Crystal, Symmetry, Case, Theory, Remark, Result
orthorhombic RuB2 (ruthenium diboride), Pmmn, "Ti_Ru, 1 of 8 replaced", BEEF-vdW, -, density of electronic states g(E) within roughly 0.4 eV on either side of the Fermi level 0.244 states/eV per atom
triclinic PtMg11Sr, P-1, -, TM, -, density of electronic states g(E) within roughly 0.4 eV on either side of the Fermi level 0.497 states/eV per atom
hexagonal Ir3Ti4, P63/m, -, LDA, -, density of electronic states g(E) within roughly 0.4 eV on either side of the Fermi level 0.710 states/eV per atom
hexagonal ZnCu3Mg2, P63/mmc, "Zn_Mg^{0}, calculated in a cell of 36 atoms", HISS, -, density of electronic states g(E) within roughly 0.4 eV on either side of the Fermi level 0.280 states/eV per atom
Y5InAl4, P4/mmm, "neutral Y vacancy (site 1 of 3), 40-atom cell", MS0, -, density of electronic states g(E) within roughly 0.4 eV on either side of the Fermi level 0.488 states/eV per atom
monoclinic W3Si5C8, Cm, "V_W^{0} (site 2 of 3), calculated in a cell of 32 atoms", PBEsol, "doubtful: the average over energy may be far from the value at the Fermi level itself, and can even change the other way", density of electronic states g(E) within roughly 0.4 eV on either side of the Fermi level 0.201 states/eV per atom
Pd3Cd4, Immm, -, SOGGA, -, density of electronic states g(E) within roughly 0.4 eV on either side of the Fermi level 0.293 states/eV per atom
Cu5AlP, P4/mmm, -, r2SCAN, -, density of electronic states g(E) within roughly 0.4 eV on either side of the Fermi level 0.291 states/eV per atom
tetragonal Sc2SbTe, P4/mmm, -, r2SCAN, doubtful, density of electronic states g(E) within roughly 0.4 eV on either side of the Fermi level 0.499 states/eV per atom
MoRh2Co, Amm2, -, HSE06, -, density of electronic states g(E) within roughly 0.4 eV on either side of the Fermi level 0.438 states/eV per atom; spin polarisation near the Fermi level 9.79 %; maximum local spin moment 2.091 μB
rhombohedral ZnPdMgBa, R3m, "Ca_Mg, 1 of 8 replaced", r2SCAN+D3(BJ), -, density of electronic states g(E) within roughly 0.4 eV on either side of the Fermi level 0.535 states/eV per atom
tetragonal ordered TiTa2.5Nb0.5, I4/mmm, "Nb_Ti^{0}, calculated in a cell of 32 atoms", r2SCAN, -, density of electronic states g(E) within roughly 0.4 eV on either side of the Fermi level 1.407 states/eV per atom